First-principles data

[DFT-r2SCAN] SrSbVO5 (P-1), -3% biaxial strain in the (100) plane: CBM effective mass = 2.77 m_e